First-principles data

Crystal & Space group & Case & Functional & Remark & Result \\
\hline
alpha-alumina & R-3c & Ga at the Al position adjacent to Ge at the Al position, charge 0, spin 1/2, about C3 symmetry, nucleus: O with 2 Al at 1.84 to 1.85 Å, 1 Ga at 2.05 Å and 1 Ge at 2.12 Å, 2.12 Å from the atom with the most spin, mean of 3 alike & HSE06 & this charge is never the stable one & principal ¹⁷O hyperfine value (smallest in size) -48.0 MHz; principal ¹⁷O hyperfine value (middle in size) -48.1 MHz; principal ¹⁷O hyperfine value (largest in size) -79.5 MHz; core-polarization part of the isotropic ¹⁷O hyperfine coupling 7.70 MHz \\
a-InGaZnO4 at a low density of 5.53 g/cm³ & - & O atom (of a hydroxyl; neighbours Ga at 1.94 Å (which has 4 O), Zn at 2.08 Å (4 O), Zn at 2.11 Å (4 O); H at 0.986 Å; 0.99 Å from the defect) at interstitial H (charge +1; as a hydroxyl; nearest metals Zn at 2.5 Å, Ga at 2.5 Å, Zn at 2.5 Å, Ga at 2.7 Å and Zn at 3.0 Å), 1 eV smearing, energy calibration from the experimental ZnO peak position & r²SCAN with half a core hole & such values missed their lab check; a learned potential made the glass & onset of the O K-edge absorption (where the cross-section reaches 0.25 Mb) 534.65 eV; centroid of the O K-edge absorption (over 528 to 548 eV) 540.18 eV; peak energy of the O K-edge absorption (the only peak) 539.2 eV \\
H interstitial near the o-Hf0.5Zr0.5O2(100)/a-Al2O3 interface & - & depth of 3.6 Å in amorphous Al2O3 from interface 1, 1 O neighbor(s) in charge state +1, 2 Al neighbor(s) in charge state -1 & HSE06 & one site in one model & net spin moment (charge state 0) 1 μB; intrinsic atomic orbital (IAO) charge of the H atom (charge state 0) 0.04 e; largest Hirshfeld spin of one atom, on H (charge state 0) 0.40 μB \\
amorphous In-Zn oxide (In:Zn = 1:5) & - & Zn atom (bonded to 4 O at 1.94 to 2.05 Å) (the higher in coupling of 2 such), defect-free, quenched sample 3 & r²SCAN with semicore states & such values missed their lab check; a learned potential made the glass & quadrupole coupling C_Q of ⁶⁷Zn 18.5 MHz \\
Si(100)-(2×1), with one NH2 and one H on each dimer, and every NH2 on the same side of the row & - & Xe atom (no bond to the surface) of reacted XeF2 (split into Xe (with no bond to the surface) and 2 × F (on Si)), coverage 0.85 per nm² & PBEsol ΔSCF on r²SCAN+rVV10 geometries & its lab check passed, but had no case like this; other products may be lower & core-level Xe 3d5/2 binding energy (from the vacuum level of the adsorbate-free surface, calibrated to one measured line) 675.07 eV \\
N2H4* → NH2NH* + H* on Rh(211) precovered with 2.8 CH2CHCH2/nm² & - & lateral cell area: 1.07 nm² & r²SCAN+rVV10//rev-vdW-DF2 & the same calculation in rev-vdW-DF2 missed its lab check on clean surfaces' barriers; the slab's lower magnetic state isn't used & activation barrier from the adsorbed reactant 0.78 eV; energy of the transition state less that on the clean surface, both relative to the gas 0.47 eV \\
tantalum nitride & P-62m & I at a vacancy trap on the N sublattice, I coordination: 5 Ta + 6 N, vacancy E_f included, I ref.: HI with H2 evolved, N ref.: pure element & RPBE on rescaled r²SCAN geometries & not checked against measurements; the small cell strains the trapped impurity, raising its energy & solution energy (without zero-point energy) 12.06 eV; solution energy (with zero-point energy from r2SCAN) 12.10 eV \\
amorphous oxide of Ga and Zn in the atomic ratio 5:1 & - & Zn atom (bonded to 4 O; to 6 O without the defect; 2.51 Å from the defect) at an O vacancy (charge +2; the missing O was bonded to 2 Ga and 2 Zn; nearest metals Ga at 2.2 Å, Ga at 2.4 Å, Zn at 2.5 Å, Zn at 2.8 Å and Ga at 3.4 Å) & r2SCAN & not checked against measurements; a learned potential made the glass; without the cell's charged background, about 0.2 eV higher per unit of positive charge; with the core hole its sign may differ & initial-state Zn 1s binding-energy shift (relative to its element's mean in the defect-free film) 1.18 eV; initial-state Zn 1s binding-energy shift (relative to the same atom without the defect) 1.10 eV \\
pristine monoclinic HfO2(-111) & - & O atom (bonded to C; 2.7 Å above the adsorbate-free surface's top heavy atom; one of 2 alike) of intact adsorbed W(CO)6, adsorption density 0.76 nm⁻² & r²SCAN ΔSCF on r²SCAN+rVV10 geometries & its lab check passed, but had no case like this & core-level O 1s binding energy (from the vacuum level of the adsorbate-free surface, calibrated to one measured line) 538.34 eV; core-level O 1s binding-energy shift (relative to the substrate's own line) 2.86 eV; initial-state part of the O 1s shift (relative to the substrate's own line) 2.27 eV; final-state (screening) part of the O 1s shift (relative to the substrate's own line) 0.59 eV \\
monoclinic HfO2(010) slab contacted on both sides by TiN(001) & - & O atom (bonded to 1 Al at 1.84 Å and 2 Hf at 2.07 to 2.19 Å; bonded to the added Al; 2.2 Å into the monoclinic HfO2(010) from the electrode's outer plane) at Al on Ti's site (0.4 Å outside the electrode's outer plane) in a stack & r²SCAN ΔSCF & atoms' shifts narrowly missed their lab check; one small model of the interface; the stack has a lower, rebuilt form; the shift's zero is unsure by a few tenths of an eV & core-level O 1s binding-energy shift (relative to the mean line 3 to 5.5 Å from the metal in the monoclinic HfO2(010) without the defect) -0.62 eV \\
4H-SiC & P63mc & Ti on Si's site next to interstitial H, in its lowest form at each charge & DD-r²SCAN & not checked against measurements & transition level above valence band (+1/-1) 1.94 eV; pressure coefficient of the transition level's height above the valence band (+1/-1) -5 meV/GPa; pressure coefficient of the transition level's depth below the conduction band (+1/-1) 8 meV/GPa \\
Ga DB backed by three N atoms near the interface of SiO2 with the polar faces of Al0.25Ga0.75N & - & 0.6 Å into the Al0.25Ga0.75N from interface 1, the metal face, (0001), of Al0.25Ga0.75N against SiO2, total charge 0, reaction: among the atoms of Ga• + H2O, a step that breaks Ga-O and O-H and forms Al-O, Ga-H, Ga-O and Ga-O & r2SCAN & one path at one site in one model; may include a change elsewhere in the stack; the reactants have a lower arrangement; the products have a lower arrangement; not checked against measurements & reaction energy (final less initial state) 1.54 eV \\
non-crystalline SiO2 carrying 4.1 OH per nm² of surface & - & N atom (in C2H6NSb; bonded to 2 C and Sb) of the adsorbed product of the step O-H* + O-Sb(NMe2)2* → (O)2Sb(NMe2)* + HNMe2 (earlier: Sb(NMe2)3 binds at O-H and loses NMe2 as HNMe2), adsorption density 0.69 nm⁻² & HSE06 ΔSCF on r²SCAN+rVV10 geometries & its lab check passed, but had no case like this; one small patch, and a learned potential made the glass; the surface is metastable, as it has a lower form; the product may have lower forms; less sure, as electrons probably drifted into a level that the hole pulls down & core-level N 1s binding energy (from the vacuum level of the adsorbate-free surface, calibrated to one measured line) 403.91 eV \\
free-standing 6-cation-layer (0001) slab of hexagonal P-3m1 La2O3 & - & p(2×2), bare surfaces, 1 Sc_La per 53 Å² cell in the first subsurface cation layer, hkl on a = 3.9, b = 3.9, c = 6.1 Å & PBEsol on r²SCAN+rVV10 geometries & not checked against measurements & solution energy (taking up bixbyite Sc2O3 and giving off hexagonal La2O3) 0.802 eV per Sc; change on doping in the vacuum-level step (face near the dopants minus far face) 0.13 eV \\
Ta2N & P-31m & La on Ta's site, rich limits set by the pure elements or spontaneous vacancies, ignoring other compounds & PBEsol on r²SCAN geometries & not checked against measurements & solution energy (Ta-rich, La from bulk La) 2.99 eV; solution energy (N-rich, La from bulk La) 1.41 eV \\
aqueous equilibrium [Ru(SO4)(H2O)5] + SO4²⁻ ⇌ [Ru(SO4)2(H2O)4]²⁻ + H2O & - & ligand, in any protonation state: sulfate & r²SCAN-D4/SMD//B3LYP-D4 with 12 explicit outer waters & the same calculation in ωB97M-V/SMD missed its lab check; the method's mean absolute error on like measurements is 2.9 log units & log10 of the binding constant at 25 °C 3.2 \\
Mo atom migration along the coincidence-matched Ir(111)/TiN(111) heterointerface with Ti-terminated TiN & - & lattices matched 16:13 by surface cells, in-plane rotation 13.9°, TiN lattice strained to fit by 0.8% and 0.8% & r2SCAN & this method missed its lab check; an idealized interface & energy of the substitutional Mo above the most stable state of Mo there 0.00 eV \\
nickel germanide & Pnma & structure type MnP, lattice parameters b < a < c, [001] tensile test under uniaxial stress conditions & r2SCAN & - & stiffness of the softest long-wavelength acoustic wave (at 8.1% tensile strain) 8.0 GPa \\
interstitial H in amorphous In-Zn oxide (In:Zn = 5:1) & - & 174-atom sample no. 7 & HISS + transition-state theory with r²SCAN prefactors & a learned potential made the glass; the activation energy is too high, to judge by measurements & log10 of the diffusivity's Arrhenius prefactor in cm²/s (charge +1, 100 to 400 °C) -0.9 \\
wurtzite ZnO & P63mc & Cu on Zn's site next to Na on Zn's site, charge 0, spin 1, about Cs symmetry, nucleus: Cu with 4 O at 1.84 to 1.93 Å, part of the defect and with the most spin & r²SCAN on HSE06 geometries & - & net spin on the atom (in its Voronoi cell) 0.899 electrons \\
In-Ga-Zn oxide (amorphous, 1:2:1 metal atomic ratio) & - & O atom (bonded to 1 In and 2 Ga; 3.07 Å from the defect) at interstitial H (charge +1; as a hydroxyl; nearest metals Ga at 2.5 Å, Zn at 2.5 Å, Zn at 2.6 Å, In at 2.8 Å and Ga at 3.0 Å) & HSE06 on r²SCAN geometries & such values missed their lab check; a learned potential made the glass & quadrupole coupling C_Q of ¹⁷O 7.06 MHz \\
glassy GeSe2 & - & one H2O molecule, at one cell's bottleneck, in a ring of 10 Ge and 10 Se atoms, centred 2.46 Å from the nearest atom of the undisturbed glass, closest contact H to Se 2.33 Å & transition-state theory on r²SCAN+rVV10 & not checked against measurements; a learned potential made the glass; may hold only below about 10^3 Pa; one of the path's saddles is unconfirmed, so the barrier may be too low; uncertain by an order of magnitude or more; a real film may be far more permeable & log10 of the permeability in mol/(m s Pa) (that cell's, dilute gas, 25 °C) -14.3 \\
the reaction SiHCl3* → SiHCl2* + Cl* on Ru/Si-terminated CsCl-type RuSi(110) precovered with 2.1 tmm per nm² & - & 0.97 nm² cell, tmm: trimethylenemethane & RPBE//rev-vdW-DF2 & not checked against measurements; it may split as it lands & reaction energy (each species adsorbed separately) -0.63 eV \\
bare RuO2(110) & - & ordered monolayer of the thiol C6H6S (R-SH → RS* + H*, R = phenyl, H* on a surface anion), 5.1 molecules per nm², 2 per cell & rev-vdW-DF2 & this kind of calculation missed its lab check; r2SCAN+rVV10's magnetism here may be an artefact; such tilts were far too large; without spin, though the layer may be magnetic & mean tilt of the tails from the surface normal 31 degrees \\